Calculated properties

Crystal  System  Functional  Remark  Energy relative to the polar form [meV per 8-atom cell]
ML NbOCl2 (structure type: NbOI2)  polar mode amplitude set to zero at the polar-phase cell parameters, biaxial strain +2%  HSE06 on r2SCAN+rVV10 geometries  not checked against measurements  239.40
ML NbOBr2 (structure type: NbOI2)  polar mode amplitude set to zero at the polar-phase cell parameters, biaxial strain -4%  DFT-r2SCAN  not checked against measurements; it has no polar well  0.0